Computed values

crystal	space group	case	method	remark	result
In4N3As	P3m1	under uniaxial strain of -3.6% in the [0001] direction, other dimensions fixed	r²SCAN	-	energy relative to the unstrained cell 13.73 meV/atom; uniaxial stress, positive in tension -6.861 GPa
MgTi2O4	Fd-3m	+1% uniaxial strain along [001]	r²SCAN	without LO-TO splitting	top optical phonon 646 cm-1
SrCa3Pt	Pm-3m	-	PBEsol	-	bulk modulus 30 GPa
nickel monosilicide	Pmmn	-	PBEsol	-	lowest optical phonon at the zone centre (negative if imaginary) 160.3 cm⁻¹; electron-phonon coupling constant λ 0.142; electrons' mean free path at 300 K 20.59 nm
Zr4CdGa	I422	-1% uniaxial strain along [110]	OFR2	-	density of states within about 0.2 eV of the Fermi level 1.202 states/eV per atom
BaCoNiP2	I-4m2	-	PBEsol	without LO-TO splitting	top optical phonon 362 cm-1
Ca2PtAu	Amm2	-	HSEsol+SOC	-	calculated band gap 0.00 eV
Na2LaYSe4	P2/m	-	r2SCAN+D3(BJ)	-	hole mass (harmonic mean over directions) 0.684 m_e
Ti3Ni	P4/mmm	-	r²SCAN	-	energy of formation -0.19 eV/atom
NbPdSi	I4mm	-	WC	-	density of states within about 0.2 eV of the Fermi level 0.581 states/eV per atom; mean Fermi velocity 3.543 10⁵ m/s
β-molybdenum monoboride	-	-	LDA	-	density of states within about 0.2 eV of the Fermi level 0.440 states/eV per atom; mean Fermi velocity 6.003 10⁵ m/s
Ca3PBr3	Pm-3m	-	HSE06	-	energy of formation -1.96 eV/atom
TiNiAl2	Cmcm	-	r²SCAN	without LO-TO splitting	top optical phonon 422 cm-1
Mg2Y2Cu2AsP3	Cm	-	r2SCAN+D3(BJ)-ATM	-	calculated band gap 0.47 eV
ZnGa2Te4	R-3m	-	r²SCAN	doubtful: it includes the strain energy of another functional's geometry	energy of formation -0.36 eV/atom
D022 tantalum trialuminide	I4/mmm	-	PBEsol+SOC	-	density of states within about 0.2 eV of the Fermi level 0.165 states/eV per atom; mean Fermi velocity 3.144 10⁵ m/s
hafnium ditelluride	P6_3mc	biaxial ε∥ = +2%, (0001) plane	r2SCAN+rVV10	doubtful: the gap is so narrow that the bands may be crossed or inverted	calculated band gap 0.10 eV
Rb2GeCl2Br4	C2/m	-	HSE06	-	calculated band gap 2.04 eV
NaRuPb2O6	R3	-	HSE06	doubtful: it relaxed to a cell whose proportions differ from the given one's by over 8%; without LO-TO splitting	top optical phonon 659 cm-1
CdZnSnSe4	I-4	-	r²SCAN	-	mean electron mass 0.15 m_e
A15 V3Pt	Pm-3n	-	PBEsol	without LO-TO splitting	top optical phonon 294 cm-1
TaRhPt2	P4/mmm	-	PET-OMAD-S (machine-learned potential)	-	shear modulus (Hill average) 122.6 GPa; Young's modulus (Hill average) 318.6 GPa; elastic constant C11 394.2 GPa; elastic constant C12 205.6 GPa; elastic constant C13 198.7 GPa; elastic constant C33 388.5 GPa
HfO2	P42/nmc	-1% uniaxial strain along [110]	PET-OMat-S (machine-learned potential)	-	energy relative to the unstrained cell 1.511 meV/atom; uniaxial stress, positive in tension -4.277 GPa
Cd3ZnO4	P-43m	-	vdW-DF3-opt1	-	volume 15.1 Å³/atom